{"formula": "amorphous InGaZnO4 of low density (5.24 g/cm³)", "case": "In atom (bonded to 5 O; 3.94 Å from the defect) at interstitial H (charge +1; as a hydroxyl; nearest metals Ga at 2.4 Å, Zn at 2.4 Å, In at 3.1 Å, Ga at 3.3 Å and Ga at 3.3 Å)", "xc": "HSE06 on r2SCAN geometries", "remark": "such values missed their lab check, which had only other elements; a learned potential made the glass", "quadrupole coupling C_Q of ¹¹⁵In [MHz]": 387}
{"formula": "amorphous mixed oxide of indium, gallium and zinc in the atomic proportions 5:1:6", "case": "In atom (bonded to 6 O; 3.52 Å from the defect) at interstitial H (charge -1; as H on metal; nearest metals In at 1.9 Å, Zn at 1.9 Å, Zn at 3.0 Å, In at 3.1 Å and In at 3.3 Å)", "xc": "r²SCAN", "remark": "such values missed their lab check, which had only other elements; a learned potential made the glass; usually not the lowest form at this charge; the sign means little, as η is near 1", "quadrupole coupling C_Q of ¹¹⁵In [MHz]": 145, "field-gradient asymmetry η": 0.90}
{"formula": "amorphous In-Ga-Zn oxide (In:Ga:Zn = 1:1:4)", "case": "In atom (bonded to 6 O at 2.11 to 2.42 Å), defect-free, quenched sample 1", "xc": "LAK on r2SCAN geometries", "remark": "such values missed their lab check, which had only other elements; a learned potential made the glass; the sign means little, as η is near 1", "quadrupole coupling C_Q of ¹¹⁵In [MHz]": -229}
{"formula": "amorphous mixed oxide of indium, gallium and zinc in the atomic proportions 3:1:2", "case": "In atom (bonded to 5 O; to 6 O without the defect; 2.54 Å from the defect) at an O vacancy holding one H (charge +1; as H on metal; the missing O was bonded to 4 In; nearest metals In at 2.1 Å, In at 2.3 Å, In at 2.3 Å, In at 2.5 Å and Ga at 3.5 Å)", "xc": "r²SCAN", "remark": "such values missed their lab check, which had only other elements; a learned potential made the glass", "quadrupole coupling C_Q of ¹¹⁵In [MHz]": 233, "field-gradient asymmetry η": 0.30}
{"formula": "amorphous In2O3", "case": "In atom (bonded to 6 O; 3.99 Å from the defect) at an O vacancy holding one H (charge +1; as H on metal; the missing O was bonded to 4 In; nearest metals In at 2.0 Å, In at 2.5 Å, In at 2.6 Å, In at 3.0 Å and In at 3.7 Å)", "xc": "r²SCAN", "remark": "such values missed their lab check, which had only other elements; a learned potential made the glass", "quadrupole coupling C_Q of ¹¹⁵In [MHz]": -213, "field-gradient asymmetry η": 0.44}
{"formula": "amorphous mixed oxide of indium, gallium and zinc in the atomic proportions 2:1:1", "case": "In atom (bonded to 6 O at 2.11 to 2.47 Å), quenched structure 3, no defects", "xc": "r2SCAN with semicore states", "remark": "such values missed their lab check, which had only other elements; a learned potential made the glass", "quadrupole coupling C_Q of ¹¹⁵In [MHz]": -109}
{"formula": "amorphous In-Ga oxide (In:Ga = 3:1)", "case": "In atom (bonded to 5 O; 3.62 Å from the defect) at an O vacancy (charge +2; the missing O was bonded to 3 In; nearest metals In at 2.2 Å, In at 2.3 Å, In at 2.3 Å, In at 3.6 Å and In at 3.6 Å)", "xc": "LAK on r2SCAN geometries", "remark": "such values missed their lab check, which had only other elements; a learned potential made the glass", "quadrupole coupling C_Q of ¹¹⁵In [MHz]": 183}
{"formula": "amorphous mixed oxide of indium, gallium and zinc in the atomic proportions 1:2:1", "case": "In atom (bonded to 6 O at 2.11 to 2.29 Å), quenched structure 2, no defects", "xc": "LAK on r2SCAN geometries", "remark": "such values missed their lab check, which had only other elements; a learned potential made the glass", "quadrupole coupling C_Q of ¹¹⁵In [MHz]": 188}
{"formula": "amorphous mixed oxide of indium, gallium and zinc in the atomic proportions 2:1:2", "case": "In atom (with a share of the trapped electrons; neighbours O at 2.15, 2.19, 2.19 and 2.19 Å; nearest metal Zn at 2.76 Å; 1.76 Å from the defect) at an O vacancy (charge 0; the missing O was bonded to 1 In, 1 Ga and 1 Zn; nearest metals Zn at 1.7 Å, In at 1.8 Å, Ga at 2.4 Å, Zn at 2.9 Å and In at 3.2 Å)", "xc": "LAK on r2SCAN geometries", "remark": "such values missed their lab check, which had only other elements; a learned potential made the glass", "quadrupole coupling C_Q of ¹¹⁵In [MHz]": 337, "field-gradient asymmetry η": 0.21}
{"formula": "amorphous In-Zn-O with In:Zn = 2:1", "case": "In atom (bonded to 6 O at 2.15 to 2.28 Å), quenched structure 2, no defects", "xc": "r²SCAN", "remark": "such values missed their lab check, which had only other elements; a learned potential made the glass", "quadrupole coupling C_Q of ¹¹⁵In [MHz]": 93, "field-gradient asymmetry η": 0.71}
{"formula": "amorphous mixed oxide of indium, gallium and zinc in the atomic proportions 3:1:1", "case": "In atom (bonded to 6 O; 3.44 Å from the defect) at interstitial H (charge -1; as H on metal; nearest metals In at 1.8 Å, Ga at 1.8 Å, In at 3.1 Å, Ga at 3.1 Å and In at 3.4 Å)", "xc": "LAK on r2SCAN geometries", "remark": "such values missed their lab check, which had only other elements; a learned potential made the glass; usually not the lowest form at this charge", "quadrupole coupling C_Q of ¹¹⁵In [MHz]": -140}
{"formula": "amorphous mixed oxide of indium, gallium and zinc in the atomic proportions 5:1:3", "case": "In atom (bonded to 5 O; 2.73 Å from the defect) at interstitial H (charge +1; as a hydroxyl; nearest metals In at 2.6 Å, Zn at 2.6 Å, In at 2.6 Å, In at 2.6 Å and In at 2.7 Å)", "xc": "r²SCAN", "remark": "such values missed their lab check, which had only other elements; a learned potential made the glass", "quadrupole coupling C_Q of ¹¹⁵In [MHz]": 202, "field-gradient asymmetry η": 0.82}
{"formula": "amorphous In-Zn-O with In:Zn = 1:3", "case": "In atom (bonded to 6 O; to 5 O without the defect; 2.48 Å from the defect) at interstitial H (charge -1; as a hydroxyl; nearest metals Zn at 2.2 Å, Zn at 2.3 Å, In at 2.5 Å, In at 2.6 Å and In at 2.6 Å)", "xc": "LAK on r2SCAN geometries", "remark": "such values missed their lab check, which had only other elements; a learned potential made the glass; it may ionize in a larger cell; metals trap two of the electrons, and in HSE06 such forms are almost never as stable as charge +1; includes a lasting rearrangement of the glass", "quadrupole coupling C_Q of ¹¹⁵In [MHz]": 263}
{"formula": "amorphous In-Ga-Zn oxide (In:Ga:Zn = 2:3:1)", "case": "In atom (bonded to 6 O at 2.09 to 2.37 Å), defect-free, quenched sample 1", "xc": "LAK on r2SCAN geometries", "remark": "such values missed their lab check, which had only other elements; a learned potential made the glass", "quadrupole coupling C_Q of ¹¹⁵In [MHz]": 200}
{"formula": "amorphous mixed oxide of indium, gallium and zinc in the atomic proportions 10:1:1", "case": "In atom (neighbours O at 2.05, 2.15, 2.16 and 2.18 Å; H at 1.84 Å; nearest metal In at 3.21 Å; 1.84 Å from the defect) at interstitial H (charge -1; as H on metal; nearest metals In at 1.8 Å, In at 1.9 Å, Ga at 3.1 Å, Ga at 3.3 Å and In at 3.3 Å)", "xc": "r²SCAN", "remark": "such values missed their lab check, which had only other elements; a learned potential made the glass; usually not the lowest form at this charge; includes a lasting rearrangement of the glass", "quadrupole coupling C_Q of ¹¹⁵In [MHz]": 208, "field-gradient asymmetry η": 0.80}
{"formula": "amorphous mixed oxide of indium, gallium and zinc in the atomic proportions 4:2:3", "case": "In atom (bonded to 6 O; 3.14 Å from the defect) at an O vacancy (charge 0; the missing O was bonded to 4 In; nearest metals In at 2.2 Å, In at 2.2 Å, In at 2.4 Å, In at 2.4 Å and In at 3.1 Å)", "xc": "HSE06 on r2SCAN geometries", "remark": "such values missed their lab check, which had only other elements; a learned potential made the glass", "quadrupole coupling C_Q of ¹¹⁵In [MHz]": 178}